Formula; Theory; Remark; Ir-Si bond length in the first product (bond formed by the reaction) [angstrom]; First-product Mayer bond order for the newly created Ir–Si bond; Ir Hirshfeld charge (first product) [e]
gas-phase silylation Ir(CH2CHCHCH2)Cp + SiH4 → Ir(CH2CHCHCH2)(SiH3) + CpH; ωB97X-D3(BJ); an atom bridges the metal and another atom in the product; 2.21; 1.28; -0.12